First-principles data

crystal; system; theory; remark; result
amorphous oxide of In and Ga in the atomic ratio 1:1; "O atom (bonded to 2 In and 1 Ga; 2.52 Å from the defect) at an O vacancy holding one H (charge -1; as H on metal; the missing O was bonded to 1 In and 2 Ga; nearest metals Ga at 1.6 Å, Ga at 1.6 Å, In at 2.3 Å, In at 3.4 Å and Ga at 3.6 Å)"; LAK on r2SCAN geometries; "such values missed their lab check; a learned potential made the glass; metals trap two of the electrons, and in HSE06 such forms are almost never as stable as charge +1"; C_Q(¹⁷O) 5.23 MHz
amorphous oxide of In and Ga in the atomic ratio 3:1; O atom (bonded to 4 In at 2.18 to 2.23 Å), defect-free, quenched sample 7; r2SCAN with semicore states; "such values missed their lab check; a learned potential made the glass"; C_Q(¹⁷O) 2.61 MHz
amorphous oxide of In and Ga in the atomic ratio 2:1; "O atom (bonded to 2 In and 1 Ga; 3.78 Å from the defect) at an O vacancy (charge 0; the missing O was bonded to 2 In and 1 Ga; nearest metals In at 1.7 Å, Ga at 1.9 Å, In at 2.4 Å, In at 3.4 Å and In at 3.4 Å)"; HSE06 on r2SCAN geometries; "such values missed their lab check; a learned potential made the glass; it may ionize in a larger cell"; C_Q(¹⁷O) 3.81 MHz
amorphous InGaZnO4; "O atom (bonded to 1 In, 1 Ga and 2 Zn; 2.81 Å from the defect) at an O vacancy with one H 2.7 Å away (charge -1; as H on metal; the missing O was bonded to 1 In and 3 Zn; the metals nearest to the vacant site are In at 1.4 Å, Zn at 2.2 Å, Zn at 2.4 Å, Zn at 3.0 Å and In at 3.2 Å)"; HSE06 on r2SCAN geometries; "such values missed their lab check; a learned potential made the glass; metals trap two of the electrons, and in HSE06 such forms are almost never as stable as charge +1; includes a lasting rearrangement of the glass"; C_Q(¹⁷O) -3.33 MHz
amorphous In-Ga-Zn oxide (In:Ga:Zn = 5:1:6); O atom (bonded to 1 In, 1 Ga and 2 Zn at 1.88 to 2.23 Å), defect-free, quenched sample 5; LAK on r2SCAN geometries; "such values missed their lab check; a learned potential made the glass"; C_Q(¹⁷O) 1.78 MHz
amorphous In-Ga oxide (In:Ga = 1:5); "O atom (bonded to 4 Ga; to 3 Ga without the defect; 4.00 Å from the defect) at an O vacancy with one H 3.2 Å away (charge -1; as H on metal; the missing O was bonded to 3 Ga; the metals nearest to the vacant site are Ga at 1.6 Å, In at 1.8 Å, Ga at 2.1 Å, Ga at 3.1 Å and Ga at 3.4 Å)"; LAK on r2SCAN geometries; "such values missed their lab check; a learned potential made the glass; metals trap two of the electrons, and in HSE06 such forms are almost never as stable as charge +1; the sign means little, as η is near 1"; C_Q(¹⁷O) -1.46 MHz
In-Ga-Zn oxide (amorphous, 5:1:3 metal atomic ratio); "O atom (bonded to 1 In and 3 Zn; 3.15 Å from the defect) at an O vacancy (charge 0; the missing O was bonded to 2 In and 2 Zn; nearest metals Zn at 1.5 Å, In at 1.9 Å, In at 2.0 Å, Zn at 2.9 Å and Zn at 3.5 Å)"; DFT-r2SCAN; "such values missed their lab check; a learned potential made the glass; the structure isn't a minimum in HSE06"; "C_Q(¹⁷O) -0.94 MHz; η (EFG) 0.34"
amorphous In-Ga-Zn oxide (In:Ga:Zn = 3:2:1); O atom (bonded to 3 In at 2.08 to 2.26 Å), defect-free, quenched sample 7; LAK on r2SCAN geometries; "such values missed their lab check; a learned potential made the glass"; C_Q(¹⁷O) 5.22 MHz